First-principles data

1. cubic BaTaO3 (#221): DFT (PBEsol) bulk modulus 196 GPa
2. monoclinic Fe6In7GaO21 (#6): r2SCAN+U bulk modulus 189 GPa
3. monoclinic ZnGa2SnN4 (#7): DFT (r2SCAN) bulk modulus 174 GPa
4. dolomite-type SrMg(CO3)2: DFT (r2SCAN) bulk modulus 90 GPa
5. cubic Mg2RhPt (#225): DFT (r2SCAN) bulk modulus 135 GPa
6. monoclinic NaLi3Fe4Mo4O20 (#8): r2SCAN+U bulk modulus 64 GPa
7. tetragonal Fe4Al2GeSi (#123): DFT (r2SCAN) bulk modulus 228 GPa
8. cubic FrRaHgSb (#216): DFT (r2SCAN) bulk modulus 20 GPa
9. FeSbO4 (I41md): r2SCAN+U bulk modulus 206 GPa
10. orthorhombic Y3Cu4 (#71): DFT (r2SCAN) bulk modulus 74 GPa
11. cubic TiCo2As (#225): DFT (r2SCAN) bulk modulus 177 GPa
12. triclinic Mn2IrPd3Zn3 (#2): DFT (r2SCAN) bulk modulus 157 GPa